Calculated properties

CH₃ adsorbate on a bare m-HfO₂(1̄11) slab (coverage 0.76 × 10¹⁴ cm⁻², molecular state) was studied in r2SCAN+rVV10, where its slab deformation energy equals 0.04 eV, its distortion energy of the adsorbate, E_dist,ads equals 0.01 eV, its interaction energy of the deformed adsorbate and surface equals -0.57 eV, its non-local dispersion part of the adsorption energy equals -0.14 eV, its ΔZPE of adsorption equals 0.08 eV and its harmonic wavenumber of the highest-frequency adsorbate mode equals 3258 cm⁻¹. Within rev-vdW-DF2, the transition state for diffusion of C into the Al-terminated θ-CuAl2(001) surface (between the most stable absorbed states of C at depths ≤ 2.15 Å and 2.15–5 Å, at 1.4 atoms/nm²) is found to have a largest atomic displacement in the host lattice of 0.56 angstrom and an E_strain(host) of 0.79 eV. the reaction Rh(EtCp)(chd)* → Rh(cyclo[C(CHCH3)CHCHCHCH])(chd)* + H* on Rh(211) (chd: 1,3-cyclohexadiene) was studied in RPBE//rev-vdW-DF2 (remark: an adsorbate's ring lies on the surface, and has nearly left its metal), where its Ea from the adsorbed reactant equals 0.87 eV. A Ga atom (bonded to 4 O; 3.54 Å from the defect) at an O vacancy with one H 2.6 Å away (charge -1; as H on metal; the missing O was bonded to 2 In and 1 Zn; the metals nearest to the vacant site are In at 1.5 Å, In at 1.9 Å, Zn at 3.3 Å, Zn at 3.4 Å and Zn at 3.5 Å) in underdense amorphous InGaZnO₄ of density 5.53 g/cm³ was studied in r²SCAN (remark: not checked against measurements; a learned potential made the glass; the structure isn't a minimum in HSE06; metals trap two of the electrons, and in HSE06 such forms are almost never as stable as charge +1; without the cell's charged background, about 0.2 eV higher per unit of positive charge; with the core hole its sign may differ), where its Ga 1s XPS binding energy shift (initial-state approximation) referenced to the mean of all Ga sites in the defect-free film equals -0.36 eV and its initial-state chemical shift of the Ga 1s XPS binding energy from the same atom's defect-free value equals 0.12 eV. The reaction O-Sn(OMe)3* + H2O → O-Sn(OH)(OMe)2* + MeOH (co-reactant's ligand exchange; following O-H* + Sn(OMe)4 → O-Sn(OMe)3* + MeOH; the grafted Sn is bonded to one O and one OH of the surface) on α-cristobalite SiO₂(101) surface with 4.9 single silanol groups/nm² (1.63 nm² surface cell) was studied in r2SCAN+rVV10 (remark: not checked against measurements), where its E(pre-reaction complex) − E(surface) − E(gas-phase reactant) equals -0.98 eV, its E(separated products) − E(separated reactants) equals 0.06 eV, its net energy change from isolated reactants to isolated products at the most favorable site examined equals 0.01 eV, its E(adsorbed products before desorption) − E(separated reactants) equals -0.97 eV and its desorption energy of the gas-phase product equals 1.04 eV. Within RPBE//r2SCAN+rVV10, the reaction SiH2Cl2(g) + NH2* → NH(SiH2Cl)* + HCl(g) (exchange with a surface group; the molecule's Si atom gives one of its own H atoms to the leaving group, and takes the surface's) at a surface Ga atom on otherwise H-covered GaN(0001) (H on three top atoms in four, a neighbouring Ga bears H, 1.05 nm² cell) (remark: not checked against measurements; a barrierless path may exist; a higher saddle may lie on the way; other bonds change too; the products lie above the transition state; the saddle covers only a later part of the step; the surface rearranged as it relaxed) is found to have an activation barrier relative to the start of the reaction pathway of 1.40 eV and a saddle-point energy relative to the separated reactants of 0.44 eV. the reaction (CH3)3CNH2* → CH3C(CH2)(CH3)NH2* + H* on Ru(0001) precovered with 2.9 PF3 per nm² (1.02 nm² cell) was studied in r2SCAN+rVV10//rev-vdW-DF2 (remark: the same calculation in rev-vdW-DF2 missed its lab check on clean surfaces' barriers), where its Ea from the adsorbed reactant equals 0.70 eV and its ΔΔE_TS (covered − clean, each vs. gas phase) equals -0.05 eV. N₂ adsorbate on the clean (110) face of rutile-structured SnO₂ (coverage 0.78 × 10¹⁴ cm⁻², molecular state) was studied in HSE06-D3//r2SCAN+rVV10 (remark: depends on the slab's thickness), where its ΔE_ads (negative means binding) equals -0.41 eV. Within BEEF-vdW on rev-vdW-DF2 geometries, an ordered monolayer of the phosphonic acid C8H19O3P (R-PO(OH)2 → RPO3H* + ½ H2, R = octyl) on pristine (110) face of NiAl (surface density 3.46 molecules per nm², 2 in each cell) (remark: not checked against measurements) is found to have an energy of reaction per attached molecule starting from the unfunctionalised substrate and the gas (negative if downhill) of -2.55 eV and a work function of the bare surface of 4.91 eV. Within RPBE-D3//r2SCAN+rVV10, CO₂ on clean InP(110) (coverage 0.68 × 10¹⁴ cm⁻², molecular state) (remark: the same calculation in r2SCAN+rVV10 missed its lab check) is found to have a ΔE_ads (negative means binding) of -0.26 eV. Within HISS, Os_Al in wurtzite aluminum nitride (total magnetic moment 2 μB for q = -1 and 3 μB for q = -2) (remark: from an extrapolated curve; such barriers missed their lab check, and real ones can be far lower) is found to have a Marcus barrier for electron capture in charge state -1 of 0.01 eV. The reaction O(surface) + 2 HF(g) → 2 F(surface) + H2O(g) on reconstructed, initially clean β-Ga₂O₃(010) slab with 2 F substituted for each of 10.2 O atoms per nm² (surface unit cell of 1.37 nm²) was studied in rev-vdW-DF2//r2SCAN+rVV10 (remark: not checked against measurements; a rebuilt layer, which a real surface needn't reach), where its average reaction energy from 7.3 per nm² to this coverage equals -0.58 eV. The reaction Al(C2H5)2* + F* + Zn(C2H5)2(g) → Al(C2H5)3* + ZnF(C2H5)(g) at a top Al atom (originally bonded to 5 F) on (112̄0) face of alpha-AlF₃ (surface unit cell of 1.39 nm²) was studied in HSE06-D3(BJ)//r2SCAN+rVV10 (remark: not checked against measurements; a state may be metastable), where its reaction energy of ligand uptake equals 1.34 eV. thermal MoO₂Br₂/NH₃ ALD of Mo₂N on β-Mo₂N(001) with Mo/N termination (doses: 10 Pa for 2 s then 100 Pa for 10 s, with 5 s purges) was studied in a mean-field microkinetic model on optB88-vdW//rev-vdW-DF2 (worse than guessing on published processes) (remark: this model missed its lab check; the model lacks some of a nitride's states, so a lack of growth may be false; saturation is unsure, as dense layers rebuild the surface; no growth of Mo2N; that may be false, as this functional puts deposition too far uphill), where its net GPC (Mo, 400 °C) equals 0.016 atoms/nm² and its net GPC (N, 400 °C) equals 0.016 atoms/nm². gaseous NbO(OH)(OiPr)2⁻ (doublet, anion of: hydroxodiisopropoxooxoniobium) was studied in ωB97X-D3(BJ), where its Nb partial atomic charge (Hirshfeld) equals 0.71 e, its Hirshfeld charge on the terminal O atom bonded to the central Nb equals -0.54 e, its sum of Hirshfeld atomic charges over the OH ligand equals -0.35 e, its Hirshfeld charge on each isopropoxo ligand equals -0.41 e, its Hirshfeld spin density on Nb equals 0.78 and its Hirshfeld Nα − Nβ for the terminal O on the central Nb equals 0.03. Within HSE06 on r2SCAN+rVV10 geometries, 2H-MoS2 (P63/mmc) with Ti on 12.5% of the Mo sites (2.3×10²¹ cm⁻³) (bulk layered crystal, periodic array of neutral dopants, at the undoped r2SCAN+rVV10 lattice, no spin-orbit coupling) (remark: not checked against measurements; its carriers are neither clearly free nor bound) is found to have a change in energy on doping of the lowest level arising from the conduction band edge splitting of 0.085 eV, an unfolded spectral weight of the lowest component of the split conduction band minimum of 51 %, an energy shift on doping of the second-lowest component of the split conduction band minimum of 0.128 eV, a spectral weight of the second-lowest sublevel of the split CBM of 16 %, a doping-induced conduction band edge shift ΔEc for the third split level from the bottom of 0.264 eV and a percentage spectral weight of the third-lowest split CBM level of 22 %.